hydrogen-terminated silicon (111) surface (one H per topmost atom) after uptake of 2.6 HCl per square nanometer, recoil ejection of Si from the surface, kick along the outward normal to the Si atom and not to its ligands, which has 1 Si-Si and 3 Si-Cl bonds to the surface or its ligands and lies 0.82 Å below the highest atom, 1.15 nm² cell at 0 K by r2SCAN molecular dynamics (remark: not checked against measurements) -> outward E_kin of SiCl3 after escape (estimate for 4.707 eV recoil) 0.56 eV, outward E_kin of SiCl3 after escape (estimate for 4.9 eV recoil) 0.65 eV, outward E_kin of SiCl3 after escape (estimate for 6.756 eV recoil) 0.22 eV, outward E_kin of SiCl3 after escape (estimate for 9.315 eV recoil) 1.61 eV, outward E_kin of SiCl3 after escape (estimate for 11.54 eV recoil) 1.71 eV, outward E_kin of SiCl3 after escape (estimate for 12.84 eV recoil) 1.01 eV